Calculated properties

Crystal	Case	Theory	Result
the fourth transition state in the aqueous cleavage of the Si-O bond of Si(NH2)3-OSiH3 (a cluster model of silicon oxynitride) by HO2⁻ (keeping its O-O bond)	3 further explicit waters, etchant at 1 mol/L, associative path; at this point: Si-O breaks	ωB97M-V/SMD//B3LYP-D4	Si-O Wiberg bond order (bond to the leaving group) 0.16; intrinsic atomic orbital charge on the central Si 1.72 e; intrinsic atomic orbital charge on the leaving O -1.04 e
Si(OSiH3)F2-OSiH3 cluster model of SiO2 at the first transition state of silicon–oxygen bond scission by OH⁻ in water	4 further explicit waters, etchant at 1 mol/L, associative path; at this point: Si-O forms and H transfer	ωB97M-V/SMD//B3LYP-D4	Si-O Wiberg bond order (bond to the leaving group) 0.75; intrinsic atomic orbital charge on the central Si 2.01 e; intrinsic atomic orbital charge on the leaving O -1.01 e; Si-O Wiberg bond order (forming bond) 0.20
second intermediate of the Si(OSiH3)(OH)2–OSiH3 cluster (modelling SiO2) during hydrolytic cleavage of its Si–O bond in water	4 further explicit waters, in pure water, associative path; at this point: adduct	ωB97M-V/SMD//B3LYP-D4	Si-O Wiberg bond order (bond to the leaving group) 0.50; intrinsic atomic orbital charge on the central Si 1.85 e; intrinsic atomic orbital charge on the leaving O -1.01 e
first intermediate in the aqueous cleavage of the Si-O bond of Si(OSiH3)(OH)2-OH (a cluster model of SiO2) by two HF	3 further explicit waters, etchant at 1 mol/L, its parts already together, associative path; at this point: adduct	ωB97M-V/SMD//B3LYP-D4	Si-O Wiberg bond order (bond to the leaving group) 0.65; intrinsic atomic orbital charge on the central Si 1.92 e; intrinsic atomic orbital charge on the leaving O -0.86 e; Si-F Wiberg bond order (new bond) 0.50
fifth transition state in the aqueous cleavage of the Si-O bond of Si(NH2)(OH)2-OSiH3 (a cluster model of silicon oxynitride) by H3PO4 with H3O⁺	3 further explicit waters, etchant at 1 mol/L, its parts already together, associative path; at this point: H transfer	ωB97M-V/SMD//B3LYP-D4	Si-O Wiberg bond order (bond to the leaving group) 0.46; intrinsic atomic orbital charge on the central Si 1.87 e; intrinsic atomic orbital charge on the leaving O -0.88 e
first transition state in the aqueous cleavage of the Si-O bond of SiH(CH3)2-OSiH3 (a cluster model of a silylated oxide or low-k film) by acid hydrolysis with H3O⁺	3 further explicit waters, etchant at 1 mol/L, associative path; at this point: Si-O forms and 2 H transfers	ωB97M-V/SMD//B3LYP-D4	Si-O Wiberg bond order (bond to the leaving group) 0.45; intrinsic atomic orbital charge on the central Si 1.34 e; intrinsic atomic orbital charge on the leaving O -0.88 e; Si-O Wiberg bond order (forming bond) 0.24
Si(OH)3–OSi(CH3)3 in aqueous solution	before any attack on the bond shown by the dash	ωB97M-V/SMD//B3LYP-D4	Si-O Wiberg bond order (bond to the leaving group) 0.76; intrinsic atomic orbital charge on the central Si 1.96 e; intrinsic atomic orbital charge on the leaving O -1.01 e; HOMO energy -10.325 eV; LUMO energy (may be a diffuse state) 0.655 eV
third transition state in the aqueous cleavage of the Si-O bond of Si(CH3)(OH)2-OSiH3 (a cluster model of a low-k organosilicate) by water	2 further explicit waters, in pure water, associative path; at this point: Si-O breaks and 3 H transfers	ωB97M-V/SMD//B3LYP-D4	Si-O Wiberg bond order (bond to the leaving group) 0.46; intrinsic atomic orbital charge on the central Si 1.78 e; intrinsic atomic orbital charge on the leaving O -0.99 e
first intermediate in the aqueous cleavage of the Si-O bond of Si(NH2)2(OH)-OSiH3 (a cluster model of silicon oxynitride) by H2F3⁻	3 further explicit waters, etchant at 1 mol/L, associative path; at this point: adduct	ωB97M-V/SMD//B3LYP-D4	Si-O Wiberg bond order (bond to the leaving group) 0.66; intrinsic atomic orbital charge on the central Si 1.85 e; intrinsic atomic orbital charge on the leaving O -1.03 e; Si-F Wiberg bond order (new bond) 0.49
intermediate of hydrolytic Si-O bond cleavage by water in SiH(GeH3)2-OH (SiGe cluster) in aqueous solution	3 further explicit waters, in pure water, associative path; at this point: adduct	ωB97M-V/SMD//B3LYP-D4	Si-O Wiberg bond order (bond to the leaving group) 0.50; intrinsic atomic orbital charge on the central Si 1.01 e; intrinsic atomic orbital charge on the leaving O -0.91 e
first transition state in the aqueous cleavage of the Si-O bond of SiF3-OSn(OH)3 (a cluster model of a silicate of Sn) by HF with H3O⁺	3 further explicit waters, etchant at 1 mol/L, its parts already together, associative path; at this point: Si-F forms and H transfer	ωB97M-V/SMD//B3LYP-D4	Si-O Wiberg bond order (bond to the leaving group) 0.85; intrinsic atomic orbital charge on the central Si 2.06 e; intrinsic atomic orbital charge on the leaving O -1.03 e; Si-F Wiberg bond order (forming bond) 0.20
third transition state in the aqueous cleavage of the Si-O bond of SiF3-OAl(OH)2(H2O) (a cluster model of a silicate of Al) by HF	3 further explicit waters, etchant at 1 mol/L, associative path; at this point: Si-O forms	ωB97M-V/SMD//B3LYP-D4	Si-O Wiberg bond order (bond to the leaving group) 0.55; intrinsic atomic orbital charge on the central Si 2.07 e; intrinsic atomic orbital charge on the leaving O -0.83 e; Si-O Wiberg bond order (forming bond) 0.04
first intermediate in the aqueous cleavage of the Si-O bond of Si(OH)F2-OH by F⁻ with NH4⁺	3 further explicit waters, etchant at 1 mol/L, its parts already together, associative path; at this point: adduct	ωB97M-V/SMD//B3LYP-D4	Si-O Wiberg bond order (bond to the leaving group) 0.68; intrinsic atomic orbital charge on the central Si 2.00 e; intrinsic atomic orbital charge on the leaving O -0.88 e
1st intermediate of aq. Si-O cleavage by H3PO4 (Si(OSiH3)(OH)2-OSiH3, cluster model for SiO2)	1 further explicit water, etchant at 1 mol/L, associative path; at this point: adduct	ωB97M-V/SMD//B3LYP-D4	Si-O Wiberg bond order (bond to the leaving group) 0.68; intrinsic atomic orbital charge on the central Si 1.88 e; intrinsic atomic orbital charge on the leaving O -1.01 e
the intermediate in the aqueous cleavage of the Si-O bond of Si(OH)3-OTi(OH)3 (a cluster model of a silicate of Ti) by HF	3 further explicit waters, etchant at 1 mol/L, associative path; at this point: adduct	ωB97M-V/SMD//B3LYP-D4	Si-O Wiberg bond order (bond to the leaving group) 0.54; intrinsic atomic orbital charge on the central Si 1.90 e; intrinsic atomic orbital charge on the leaving O -0.79 e; Si-F Wiberg bond order (new bond) 0.48
third intermediate in the aqueous cleavage of the Si-O bond of Si(OH)3-OB(OH)3⁻ (a cluster model of borosilicate glass) by HF with HCl	3 further explicit waters, etchant at 1 mol/L, its parts already together, associative path; at this point: adduct	ωB97M-V/SMD//B3LYP-D4	Si-O Wiberg bond order (bond to the leaving group) 0.45; intrinsic atomic orbital charge on the central Si 1.94 e; intrinsic atomic orbital charge on the leaving O -0.75 e; Si-F Wiberg bond order (new bond) 0.53